Calculated properties

CH2CCH adsorbed on Hf/N-terminated HfN(100) by rev-vdW-DF2 → sum of net atomic Bader charges over the adsorbate -0.70 e, ΔWF on adsorption, 1.03 nm² per adsorbate 0.15 eV, maximum harmonic vibrational wavenumber of the adsorbate 3097 cm^-1
Cu(CH3CH(CH2)CH3) adsorbed on Al/Cu-terminated θ-CuAl2(101) by rev-vdW-DF2 (remark: a bond is so stretched that an adsorbate may be little more than its pieces) → sum of net atomic Bader charges over the adsorbate -1.45 e, ΔWF on adsorption, 1.41 nm² per adsorbate -0.31 eV, maximum harmonic vibrational wavenumber of the adsorbate 3001 cm^-1
Me3Ga on the clean (110) face of InAs, molecular adsorption, coverage 0.64 nm⁻² by r²SCAN+rVV10 → adsorbate charge state from Bader charge analysis (net charge, electron gain negative) -0.12 e, ΔE$_{vac}$ on adsorption 0.02 eV
adsorbed CF on a bare monoclinic HfO$_2$ (-111) surface, molecular adsorption, coverage 0.76 nm⁻² by r²SCAN+rVV10 (remark: at best metastable, as a reacted form is lower in r2SCAN+rVV10; a bond of the surface opens) → adsorbate charge state from Bader charge analysis (net charge, electron gain negative) -0.01 e, ΔE$_{vac}$ on adsorption 0.33 eV, absolute Hirshfeld spin moment of the adsorbate 0.64 μ_B
CH3 adsorbed on Ir(111) precovered with 3.1 acac per nm², 1.61 nm² cell, acac: acetylacetonate by rev-vdW-DF2 (remark: the layer rearranges into a higher form than its reference, and a lower one may exist; the layer has a lower arrangement that the search missed; the search may have missed a lower arrangement of the layer) → sum of net atomic Bader charges over the adsorbate -0.17 e, work-function difference between the surface with and without the adsorbate -0.02 eV, maximum harmonic vibrational wavenumber of the adsorbate 3031 cm^-1
H$_2$ on Si-terminated TaSi$_2$(10-12) with 11.8 preadsorbed Si atoms per nm², slab area 1.53 × 10⁻¹⁴ cm² per cell by rev-vdW-DF2 → sum of net atomic Bader charges over the adsorbate -0.02 e, work-function difference between the surface with and without the adsorbate 0.00 eV, maximum harmonic vibrational wavenumber of the adsorbate 4242 cm^-1
Al(CH$_3$CH(CH$_2$)CH$_3$)(CH$_3$O) adsorbed on Al-terminated D0₂₃-ZrAl$_3$(110) by rev-vdW-DF2 → sum of net atomic Bader charges over the adsorbate -0.50 e, ΔWF on adsorption, 1.47 nm² per adsorbate -0.30 eV, maximum harmonic vibrational wavenumber of the adsorbate 3022 cm^-1
CH3C(O)O adsorbed on Rh(100) by rev-vdW-DF2 → sum of net atomic Bader charges over the adsorbate -0.50 e, ΔWF on adsorption, 1.16 nm² per adsorbate -0.53 eV, maximum harmonic vibrational wavenumber of the adsorbate 3071 cm^-1
Ru(Me-amd)2(CO)2 adsorbed on Ru(10-15) precovered with 10.6 B per nm², 1.69 nm² cell, Me-amd: N,N'-dimethylacetamidinate by rev-vdW-DF2 (remark: the surface itself rearranges; a bond is so stretched that an adsorbate may be little more than its pieces; the search may have missed a lower arrangement of the layer) → sum of net atomic Bader charges over the adsorbate -0.63 e, work-function difference between the surface with and without the adsorbate -1.47 eV, maximum harmonic vibrational wavenumber of the adsorbate 3048 cm^-1
CH$_3$O on (CH$_3$)$_3$CN-precovered Mo(110) (2.9 (CH$_3$)$_3$CN/nm²), slab area 1.75 × 10⁻¹⁴ cm² per cell by rev-vdW-DF2 → sum of net atomic Bader charges over the adsorbate -0.64 e, work-function difference between the surface with and without the adsorbate -0.17 eV, maximum harmonic vibrational wavenumber of the adsorbate 3023 cm^-1
NiCp2 adsorbed on Ni/Si-terminated NiSi(111) precovered with 3.9 I per nm², slab area 1.54 × 10⁻¹⁴ cm² per cell by rev-vdW-DF2 → sum of net atomic Bader charges over the adsorbate -0.93 e, work-function difference between the surface with and without the adsorbate -0.33 eV, maximum harmonic vibrational wavenumber of the adsorbate 3156 cm^-1
Al(C2H5)(hfac) adsorbed on Al/Cu-terminated η2-CuAl(001) (axes b < c < a), hfac: hexafluoroacetylacetonate by rev-vdW-DF2 → sum of net atomic Bader charges over the adsorbate -1.22 e, ΔWF on adsorption, 1.48 nm² per adsorbate 0.30 eV, maximum harmonic vibrational wavenumber of the adsorbate 3099 cm^-1
SiCl$_4$/Si-terminated Mo$_3$Si(110) with an Mo precoverage of 17.7 nm⁻², slab area 1.35 × 10⁻¹⁴ cm² per cell by rev-vdW-DF2 (remark: an adsorbed state may be short-lived; it may split as it lands) → sum of net atomic Bader charges over the adsorbate -0.11 e, work-function difference between the surface with and without the adsorbate -0.38 eV, maximum harmonic vibrational wavenumber of the adsorbate 602 cm^-1
O$_3$ on α-SiO$_2$(0001) (quartz) with 9.7 F/nm², molecular adsorption, coverage 0.70 nm⁻² by r²SCAN+rVV10 → adsorbate charge state from Bader charge analysis (net charge, electron gain negative) 0.01 e, ΔE$_{vac}$ on adsorption -0.17 eV
SiH2(NEt2)2 adsorbed on bare bixbyite In2O3(111), molecular adsorption, coverage 0.56 nm⁻² by r²SCAN+rVV10 (remark: at best metastable, as a reacted form is lower in r2SCAN+rVV10) → adsorbate charge state from Bader charge analysis (net charge, electron gain negative) 0.30 e, ΔE$_{vac}$ on adsorption -0.56 eV
SiMe3(NMe2) adsorbed on 4H-SiC(000-1), with one H on each top C atom, molecular adsorption, coverage 1.02 nm⁻² by r²SCAN+rVV10 → adsorbate charge state from Bader charge analysis (net charge, electron gain negative) -0.01 e, ΔE$_{vac}$ on adsorption -0.13 eV